Compound & System & Method & d$_{TS}$(H–O) of the bond formed in the reaction [Å] & d$_{TS}$(S–Si) of the bond formed in the reaction [Å] & S–H separation at the saddle point for the bond that breaks [Å] & O–Si separation at the saddle point for the bond that breaks [Å] & Lower bound on the magnitude of the imaginary vibrational frequency at the transition state [cm-1] \\
\hline
hydroxylated SiO$_{2}$(101) in the α-cristobalite phase with 4.9 single (Q³) silanol sites per nm² & reaction BuSH → SBu* + H* (by S-H scission, opening one of the surface's Si-O bonds; BuSH = butanethiol), surface cell area 1.63 nm² & r2SCAN+rVV10 & 1.11 & 2.39 & 1.74 & 1.86 & 287 \\